Simulation summary

PBE0-D3(BJ) run on the gas-phase reaction YCp2(CF3) → YCp2 + CF3 (remark: not checked against measurements) finished: bond-breaking enthalpy at 298 K = 338.7 kJ/mol, ΔS_rxn at 298 K and 1 bar = 172 J/(mol K)